Computed values

transition-state theory on ωB97M-V//r2SCAN+rVV10 gives the reaction NH2* + EtSH → SEt* + NH3 (EtSH = ethanethiol) on a-Si₃N₄ with 4.3 NH₂/nm² and 4.3 NH/nm² (A = 1.16 nm², P = 10 Pa) (remark: not checked against measurements; its edge-sharing tetrahedra may be unusually reactive; one patch of a glass that a learned potential made; the slab has a lower form) an Arrhenius activation energy for desorption of the gaseous product at 250 °C of 0.41 eV and a log10 of the first-order rate constant for desorption of the gaseous product in s⁻¹ at 250 °C of 10.9.
LDA gives perovskite CaTiO3 with 1 Ti vacancy and 2 O vacancies in 8 formula units (lowest arrangement found, stress-free, space group P1, pseudocubic axes a ≤ b ≤ c, single domain at 0 K and fixed strain) (remark: the same calculation in r2SCAN+rVV10 missed its lab check; the cell is polar, so this may be a frozen ferroelectric's response; r2SCAN+rVV10 overestimates undoped CaTiO3's permittivity) a lowest principal static dielectric constant of 53.3, an intermediate principal value of the static permittivity tensor of 58.5 and a static relative permittivity ε_r (maximum principal value) of 63.3.
r2SCAN+rVV10 predicts that SiH4 adsorbed on fluorinated β-Ga2O3(010), with 2.9 terminal F and 8.7 bridging F per nm² (coverage 0.73 per nm², intact) (remark: the surface is metastable, as it has a lower form) has an E_def(surface) of 0.18 eV, a deformation energy of the adsorbate of 0.07 eV, an interaction energy between the deformed adsorbate and the deformed surface of -0.89 eV, a nonlocal dispersion contribution to the adsorption energy of -0.17 eV, a ZPE change on adsorption of 0.08 eV and a maximum harmonic frequency of the adsorbate of 2309 cm^-1.
transition-state theory on rev-vdW-DF2//r2SCAN+rVV10 predicts that SiH4 adsorbed on 2×1 reconstruction of the Si₀.₅Ge₀.₅ (100) surface terminated with one hydrogen per dimerized atom (supercell area of 1.22 nm²) (remark: not checked against measurements; one random arrangement of the alloy) has an activation energy of non-dissociative desorption at 250 °C (Arrhenius) of 0.09 eV, a decadic logarithm of the molecular desorption rate constant in s⁻¹ at 150 °C of 12.6, a decadic logarithm of the molecular desorption rate constant in s⁻¹ at 250 °C of 12.9, a decadic logarithm of the molecular desorption rate constant in s⁻¹ at 350 °C of 13.0 and a decadic logarithm of the molecular desorption rate constant in s⁻¹ at 450 °C of 13.1.
optB88-vdW//rev-vdW-DF2 predicts that the Al(CH₃)₃I + TaI₄ → Al(CH₃)₂I + Ta(CH₃)I₄ reaction with all species adsorbed on Al-terminated Al₃Ta(110) (remark: this method puts whole depositions too far uphill) has a ΔE_r (each adsorbed species calculated separately) of 0.54 eV.
LC-ωPBE-D3(BJ)/SMD//B3LYP-D4 gives the breaking of the Si-N bond by OH⁻(aq) in SiN_x modeled as the cluster Si(NH₂)(OH)₂-N(SiH₃)₂ (plus 3 explicit H2O, etchant conc. 1 M, proceeding associatively) (remark: this method missed its lab check; in ωB97M-V/SMD it lies below a neighboring minimum, so is no barrier from that side) a Gibbs energy ΔG of transition state 3 (hydrogen transfer step) with respect to infinitely separated reactants at 25 °C of 20.8 kJ/mol.
RPBE//r2SCAN+rVV10 predicts that methoxo(methyl)bis(methylcyclopentadienyl)hafnium adsorbed on Mo(110) (clean surface) (supercell area of 1.12 nm²) (remark: not checked against measurements; crowded by its periodic images; the adsorbed molecule has a nearly broken bond) has an E_ads of the molecule (negative = bound) of 0.68 eV.
r2SCAN ΔSCF predicts that an O atom (neighbours Ga at 1.83 Å (which has 4 O), In at 2.24 Å (6 O), In at 2.24 Å (6 O)) in amorphous InGaZnO_x (In/Ga/Zn molar ratio 2/2/1) (defect-free, melt-quenched sample 2) (remark: not checked against measurements; a learned potential made the glass) has an O 1s core-level shift (CLS) from the mean O binding energy in the pristine film of 0.01 eV.
r2SCAN-D4//ωB97X-D3(BJ) predicts that gaseous RhCp(SMe2) (name: (cyclopentadienyl)(dimethyl sulfide)rhodium) (remark: not checked against measurements; a ground state's spin is unsure) has a vertical ionization potential of 6.01 eV, an IE_ad of 5.78 eV, a vertical electron affinity of 0.33 eV and an EA_ad of 0.79 eV.
r2SCAN on HSE06 geometries predicts that interstitial H next to interstitial H in monoclinic ZrO2 (P21/c) (charge -1, spin 1/2, about C1 symmetry, nucleus: Zr with 7 O at 2.06 to 2.28 Å, 3.32 Å from the atom with the most spin) (remark: not checked against measurements; this charge is never the stable one) has a ⁹¹Zr quadrupole coupling constant C_Q of -21.7 MHz.
PBEsol gives polar orthorhombic (Pca21) Hf0.5Zr0.5O2 with Sm on 6.25% of the cation sites and compensating vacancies on 1.56% of the O sites (stress-free, one quasi-random Hf15Zr15Sm2O63 cell, uniform polarization reversal through the tetragonal structure) (remark: not checked against measurements; the tetragonal structure is distorted) an energy barrier for polarization reversal of 49.3 meV per formula unit, a total energy change on polarization reversal with the dopant configuration frozen of 23.9 meV per formula unit and a spontaneous polarisation along c, taken as half the switched charge of 48.9 μC/cm2.
a collision-limit estimate on ωB97M(2)//PBE0-D3(BJ) gives the gas-phase reaction InCl2(NHiPr) → InCl2 + NHiPr (remark: not checked against measurements) a log10 of an upper bound on the high-pressure rate constant in s⁻¹ at 200 °C of -10.4, a log10 of an upper bound on the high-pressure rate constant in s⁻¹ at 300 °C of -5.1 and a log10 of an upper bound on the high-pressure rate constant in s⁻¹ at 400 °C of -1.4.
rev-vdW-DF2 with spin-orbit coupling predicts that a stack of MoS2, WS2 and WS2 (bottom to top) in AbA CaC BcB stacking (site letters run upward, cations lowercase and anions uppercase, layers constrained to equal in-plane lattice constants) (remark: not checked against measurements) has a calculated E_gap of 1.1 eV.
optB88-vdW on rev-vdW-DF2 geometries gives an ordered monolayer of the sulfonic acid C4H10O3S (R-SO3H → RSO3* + ½ H2, R = butyl) on bare Ru(0001) (3.97 molecules per nm², 1 per cell) (remark: this kind of calculation missed its lab check; such changes were mostly too negative; noisy by about 0.05 eV) a Φ_coated − Φ_uncoated of -2.87 eV.
r2SCAN+rVV10//rev-vdW-DF2 predicts that the reaction CH3OH* → CH3O* + H* on Al-terminated θ-CuAl2(001) (remark: not checked against measurements) has a ΔE_r (each adsorbed species calculated separately) of -1.02 eV.
HSE06 (relaxed in HSE06) gives H interstitial in an amorphous In-Zn mixed oxide (In:Zn = 5:1 by moles of metal) (N = 174 atoms, sample 4, E_F − E_CBM = 0, with respect to ½H₂) (remark: a learned potential made the glass; not checked against measurements; the trap may ionise in a larger cell; includes a lasting rearrangement of the glass) a ΔE_f of OH adjacent to two trapped electrons at its lowest-energy site (q = -1) of -0.29 eV.
r2SCAN + Boltzmann transport gives Ni2Ga3 (P-3m1) (remark: this method missed its lab check) an electrical resistivity due to phonon scattering at 673 K, current along a of 14.4 uOhm cm, an electron-phonon resistivity at 673 K along [001] of 21.0 uOhm cm and a ρ_ph,avg at 673 K (average over directions) of 16.1 uOhm cm.
r2SCAN with HSE06 band edges predicts that a magnesium interstitial in cassiterite (tin dioxide) (chemical potentials referenced to the elemental phases) (remark: a lower state may be missing; not checked against measurements) has a formation energy with the Fermi level at midgap of -3.82 eV and a most stable charge state with the Fermi level at midgap of 2 e.
transition-state theory on r2SCAN+rVV10 gives the etch step *In + *PH2 + HCl(g) → *In-Cl + PH3(g) (HCl turning PH2 into PH3; once the site has reacted with 2 HCl) on clean InP(110) surface (cell area 1.47 nm²) (remark: not checked against measurements; a higher saddle may lie on the way; the barrier may be largely the molecule's release from another site; the reference surface relaxed to a lower form) a log10 of the gas-surface reaction rate per open site in s⁻¹ at 1 Torr and 250 °C, gas phase as the initial state of 2.9, a log10 of the gas-surface reaction rate per open site in s⁻¹ at 1 Torr and 600 °C, gas phase as the initial state of 2.7, a log10(k/s⁻¹) from the adsorbed state at 25 °C of 1.8, a log10(k/s⁻¹) from the adsorbed state at 250 °C of 6.7 and a log10(k/s⁻¹) from the adsorbed state at 600 °C of 9.3.
rev-vdW-DF2 gives Ta(HBr)(NH) adsorbed on the N termination of epsilon-TaN(101̄1) a smallest bond length between Ta of the adsorbate and N of the surface of 2.04 Å, a minimum Ta-Ta bond length between adsorbate and surface of 2.75 Å, a smallest bond length between N of the adsorbate and Ta of the surface of 2.15 Å, a d(Ta–Br) in the adsorbate of 2.66 Å, a d(Br–H) in the adsorbate of 1.53 Å and a d(Ta–N) in the adsorbate of 2.02 Å.
r2SCAN ΔSCF on r2SCAN+rVV10 geometries predicts that an O atom (in C6H17HfN2O; bonded to H and Hf; accepting an H bond from O) of the adsorbed product of the step O-Hf(NEtMe)3* + H2O → O-Hf(NEtMe)2(OH)* + HNEtMe (earlier: Hf(NEtMe)4 binds at O-H and loses NEtMe as HNEtMe) on α-cristobalite SiO2(101) with 4.9 single silanols per nm² (coverage 0.61 per nm²) (remark: not checked against measurements; the product may have lower forms) has an O 1s chemical shift referenced to the oxygen atom bonded to 2 H in the free H₂O molecule of -2.78 eV, an initial-state term of ΔE_B(O 1s) relative to O attached to 2 H in H₂O gas of -0.12 eV and an O 1s final-state shift (screening part only) vs. O bonded to 2 H in H₂O(g) of -2.66 eV.
r2SCAN + Boltzmann transport predicts that D513 Ni2Al3(11-20) with one adsorbed Cl atom per cell (slab cell with in-plane area A = 135 Å^2) (remark: this method missed its lab check on pure metals) has a diffuse scattering fraction 1 - p (0 for specular scattering) of 0.334, a thickness-normalized surface resistivity contribution, Δρ·t per surface, thick film, current-direction average of 10.17 μΩ cm nm, an excess resistivity × film thickness per surface, thick-film limit, for current flow along [0001] of 10.65 μΩ cm nm, an excess resistivity × film thickness per surface, thick-film limit, for current flow along [11̄00] of 9.66 μΩ cm nm, a diffuse scattering cross section per defect of 33.8 Å² and a Δ(ρt)/n_d with n_d in nm⁻² (clean surface as reference) of 10.28 μΩ cm nm.
r2SCAN+rVV10 predicts that titanium-doped ZrO₂, antipolar orthorhombic phase (Pbca), dopant concentration 6.25% of cation sites (in-plane cell vectors of the polar phase's (001) plane scaled by +2% biaxial strain, own orientation of lowest energy, one special quasi-random Zr₃₀Ti₂O₆₄ cell) has a unit-cell volume per cation site of 34.01 Å^3 and an average biaxial film stress σ_f (compressive negative) of 7.6 GPa.
scalar-relativistic r2SCAN gives the Ne + Pt system (two neutral atoms in free space) (b = 0 trajectory on the lowest electronic state found, as a function of relative translational energy) (remark: not checked against measurements; lacks spin-orbit coupling, which matters here) a r_min at 1 eV of 2.003 Å, a r_min at 3 eV of 1.694 Å, a r_min at 10 eV of 1.437 Å, a r_min at 30 eV of 1.217 Å and a r_min at 100 eV of 0.969 Å.
PBEsol predicts that V migration by the interstitial mechanism in monoclinic HfO2 (P21/c) (path: the lowest for long-range travel along one line, charge +2) (remark: a rival form or path lies close; the supercell may bias an open shell's anisotropy; not checked against measurements) has a rate of change of the diffusion barrier with equibiaxial tensile strain in the (001) plane of -150 meV/% and a dE_m/dε (uniaxial stress ∥ [100], tensile ε > 0) of -105 meV/%.
HSE06 gives interstitial O in alpha-Al2O3 (R-3c) (charge +1, spin 1/2, about C1 symmetry, nucleus: O with 1 O at 1.33 Å and 1 Al at 1.76 Å, part of the defect and with the most spin) an isotropic part of the ¹⁷O hyperfine tensor of -41.3 MHz, a ¹⁷O anisotropic hfi parameter (A∥ − a)/2 of -105 MHz, a ¹⁷O quadrupole coupling constant of 16.1 MHz, a quadrupole asymmetry parameter of 0.74, a Voronoi spin population of the atom of 0.568 electrons and an integrated s spin density inside the atomic PAW sphere of 0.009 electrons.
HSE06 + Boltzmann transport with a constant mean free path predicts that V3B4 (Immm) (r2SCAN structure, axes a < b < c) (remark: the same calculation in r2SCAN missed its lab check) has a 1/(e·abs(mean R_H)) at 295 K of 4.22 ×10²² cm⁻³ and a μ_H(295 K) per nm of mean free path of 1.50 cm2/V·s.
PBEsol on rescaled r2SCAN geometries predicts that a free-standing (100) nanofilm (thickness 2.33 nm) of TiN (titanium nitride) (Fm3̄m, #225) (11 monolayers) (remark: not checked against measurements) has a formation energy per atom relative to the parent bulk crystal at 0 K of 0.074 eV per atom and a (E − E_bulk)/A at 0 K (A the nominal surface area) of 1.47 J/m^2.
r2SCAN-D4//ωB97X-D3(BJ) predicts that the gas-phase protolysis Rh(cod)Cp + HI → Rh(cod)I + CpH (cod: 1,5-cyclooctadiene) (remark: the same calculation in ωB97M-V missed its lab check on transition metals' reaction enthalpies) has a Δ_rH(298 K) of 50.5 kJ/mol.
PBE0-D3(BJ)//ωB97X-D3(BJ) gives gaseous Rh(CNMe) (name: (methyl isocyanide)rhodium) (remark: not checked against measurements) a vertical ionization potential of 6.55 eV, an IE_ad of 6.51 eV, a vertical electron affinity of 0.23 eV, an EA_ad of 0.72 eV and an anion vertical electron detachment energy (VEDE) of 1.03 eV.
rev-vdW-DF2 predicts that an ordered monolayer of the phosphonic acid C10H6F17O3P (R-PO(OH)2 → RPO3* + H2, R = 1H,1H,2H,2H-perfluorodecyl) on adsorbate-free Cu(111) surface (areal density 2.6 nm⁻², 1-molecule supercell) (remark: this kind of calculation missed its lab check) has a monolayer thickness d between the uppermost atoms of the uncoated substrate and of the molecules, neglecting H of 12.6 Å.
rev-vdW-DF2 predicts that the reaction Rh(C2H4)2(Cp)* → Rh(cyclo[CCHCHCHCH])(C2H4)2* + H* on Rh(111) precovered with 10.2 O per nm² (A = 1.57 nm²) (remark: this method missed its lab check on clean surfaces' barriers; it binds differently on the clean surface) has a transition-state destabilization relative to the clean surface, both energies referenced to the gas (positive = less stable) of 0.23 eV.